Computed values

B$_{5}$AlN$_{4}$P$_{2}$ (R3, no. 146), -1% biaxial strain in the (0001) plane | DFT (PBEsol) | volume 8.7 Å³/atom
C2H6Hg2O6Se2 (C2/c), at 6 GPa | rVV10 | volume 11.0 Å³/atom
Fe$_{4}$IrRhSi$_{2}$ (P$\bar{4}$m2, no. 115) | vdW-DF-cx | density of states within about 0.2 eV of the Fermi level 0.515 states/eV per atom | spin polarisation near the Fermi level -15.12 % | largest spin moment on one atom 2.747 μB
C$_{10}$H$_{5}$Cl$_{2}$NO$_{2}$ (P$\bar{1}$, no. 2), at 3 GPa | r2SCAN+D3(BJ) (remark: doubtful: two programs disagree under rVV10) | hole mass (harmonic mean over directions) 4.265 m_e
wurtzite gallium arsenide (P6$_{3}$mc, no. 186), -1.5% biaxial strain in the (11-20) plane | HSE06 hybrid DFT | theoretical smallest direct gap 1.296 eV | hole mass (harmonic mean over directions) 0.179 m_e | energy relative to the unstrained cell 5.528 meV/atom | mean in-plane stress, positive in tension -2.597 GPa; vs measured: unstrained GaAs (phase not stated): hole mass 0.082 m_e (smallest effective mass); unstrained GaAs (zincblende, F-43m): band gap 1.4 eV
Cu$_{4}$Zn$_{2}$SiGeS$_{8}$ (Amm2, no. 38) | r2SCAN meta-GGA | volume 18.2 Å³/atom
FeCo$_{3}$B$_{4}$ (Pm, no. 6), -2.25% uniaxial strain along [010] | DFT-LDA | density of states within about 0.2 eV of the Fermi level 0.572 states/eV per atom | spin polarisation near the Fermi level -39.05 % | largest spin moment on one atom 0.793 μB
BaAg2SiO3Se (Cmm2) | PET-MAD-S 1.6 (machine-learned potential) | volume 17.8 Å³/atom
Ti$_{2}$TaCu$_{3}$ (Cmmm, no. 65) | DFT (PBEsol) | density of states within about 0.2 eV of the Fermi level 0.901 states/eV per atom
TaAg3 (Pm-3m) | DFT (PBEsol) | energy of formation 0.62 eV/atom
Sc$_{3}$Hf$_{2}$N$_{4}$ (R$\bar{3}$m, no. 166), +1% uniaxial strain along [0001] | r2SCAN meta-GGA | volume 13.0 Å³/atom
CaIrFeP$_{2}$ (I$\bar{4}$m2, no. 119) | vdW-DF2 (remark: doubtful: it relaxed to a cell whose proportions differ from the given one's by over 8%) | energy of formation -0.70 eV/atom
K$_{6}$OSe$_{2}$ (P$\bar{3}$m1, no. 164), +4.5% shear strain between [1-100] and [0001] | r2SCAN meta-GGA | onset of strong absorption (10 per μm) 3.244 eV | reflectance at 589 nm 12.38 % | refractive index at 589 nm 2.086 | extinction coefficient at 589 nm 0.011 | refractive index at 193 nm 1.361 | extinction coefficient at 193 nm 1.523
CsSrBi (P4/nmm), at 3 GPa | SG4 | mean electron mass 0.17 m_e
Pb$_{3}$CdSe$_{2}$Te$_{2}$ (R$\bar{3}$m, no. 166), +0.75% biaxial strain in the (11-20) plane | HSE06 hybrid DFT | theoretical smallest direct gap 1.233 eV
Zr2Pd2InP (I-42d), +0.75% biaxial strain in the (100) plane | HSE06 hybrid DFT | theoretical band gap 0.65 eV
C$_{22}$H$_{10}$Cl$_{4}$N$_{2}$ (P$\bar{1}$, no. 2) | r2SCAN+D3(BJ) | mean electron mass 2.25 m_e
Mg$_{5}$Zr$_{4}$ (I4/mmm, no. 139), +1% biaxial strain in the (110) plane | EAM (force field) | volume 22.1 Å³/atom
Mo6SnPb (P4/mmm) | r2SCAN meta-GGA | volume 17.0 Å³/atom
AgAu$_{3}$O$_{4}$ (P$\bar{1}$, no. 2), P-1 order with 46% unlike pairs | r2SCAN meta-GGA | lattice constant a 6.715 Å | lattice constant b 6.724 Å | lattice constant c 6.769 Å | density 10.06 g/cm³ | mean distance to the nearest neighbour 2.013 Å
L12 Fe$_{3}$Ga, +1% uniaxial strain along [110] | r2SCAN meta-GGA | net moment 1.82 μB/atom
C$_{4}$H$_{4}$O$_{2}$ (P2$_{1}$, no. 4) | r2SCAN+rVV10 | mean electron mass 1.69 m_e
La$_{3}$CuHfSe$_{7}$ (P6$_{3}$, no. 173) | DFT (PBEsol) (remark: doubtful: it relaxed to a cell whose proportions differ from the given one's by over 8%) | mean electron mass 1.06 m_e
AgCO$_{3}$ (R$\bar{3}$c, no. 167) | r2SCAN meta-GGA | volume 11.4 Å³/atom
La$_{3}$TaS$_{7}$ (Cmcm, no. 63), +3% biaxial strain in the (001) plane, other dimensions held | PET-OMAD-S+D3(BJ) (machine-learned potential) | energy relative to the unstrained cell 14.49 meV/atom | mean in-plane stress, positive in tension 3.141 GPa
V6CrRu (P4/mmm) | HSE06 hybrid DFT (remark: doubtful: it includes the strain energy of another functional's geometry) | energy of formation -0.10 eV/atom
Zn$_{4}$Pd$_{2}$GaAl (P$\bar{6}$m2, no. 187) | HSE06 hybrid DFT (remark: doubtful: it includes the strain energy of another functional's geometry) | energy of formation -0.46 eV/atom
TiSn$_{2}$Pt$_{2}$Se$_{10}$ (P3m1, no. 156) | r2SCAN+rVV10 | energy of formation -0.60 eV/atom
Cs$_{2}$H$_{2}$Te (C2/c, no. 15), +2% biaxial strain in the (010) plane | DFT (PBEsol) | theoretical band gap 2.64 eV
Ni$_{5}$Ag$_{3}$ (Fmmm, no. 69), -3.6% uniaxial strain along [100] | EAM (force field) | volume 13.7 Å³/atom
Hf$_{3}$Ta$_{2}$N$_{5}$ (C2/m, no. 12), +2.4% biaxial strain in the (001) plane | PET-MAD-S 1.6 (machine-learned potential) | volume 11.6 Å³/atom
VRuCoPt (Pmmm) | PET-OMat-S (machine-learned potential) | bulk modulus 233 GPa